monoclinic ZrAuTlTe3 in P21/m, No. 11; r2SCAN+rVV10; atomic volume 29.4 A^3/atom